CdGeTeO6 [P312] by r2SCAN meta-GGA -> formation energy -1.4 eV/atom